Calculated properties

According to LDA, ordered In$_{0.5}$Al$_{0.5}$ScO$_{3}$ in R3, no. 146 has an elastic constant C33 of 277.5 GPa, an elastic constant C44 of 85.95 GPa, a highest zone-centre vibration of the computed cell of 662.6 cm⁻¹, a Poisson's ratio (Hill average) of 0.316, a longitudinal speed of sound in a polycrystal of 7.936 km/s and a transverse speed of sound in a polycrystal of 4.113 km/s.
According to GGA-PBE, YLuO3 in P-3m1 (2 + 2 superlattice) has an elastic constant C33 of 180.9 GPa, an elastic constant C44 of 81.83 GPa, a Poisson's ratio (Hill average) of 0.368, a longitudinal speed of sound in a polycrystal of 5.101 km/s, a transverse speed of sound in a polycrystal of 2.331 km/s and an elastic Debye temperature of 330.8 K.
According to GGA-PBEsol, LaThAg$_{4}$ in P6/mmm, no. 191 ((1,1) superlattice) has an elastic constant C33 of 73.77 GPa, an elastic constant C44 of 27.77 GPa, a Poisson's ratio (Hill average) of 0.333, a longitudinal speed of sound in a polycrystal of 3.367 km/s, a transverse speed of sound in a polycrystal of 1.684 km/s and an elastic Debye temperature of 198.9 K.
At the LDA level, CaPbSn$_{2}$F$_{4}$I$_{4}$ in P4mm, no. 99 ((1,1) superlattice) shows an elastic constant C33 of 27.35 GPa, an elastic constant C44 of 15.02 GPa and a Poisson's ratio (Hill average) of 0.282.